Formula & Case & Functional & O-Sn-O angle [degrees] \\
\hline
gaseous SnH2(OMe)2⁻ & doublet, anion of: dihydridodimethoxotin & ωB97X-D3(BJ) & 172 \\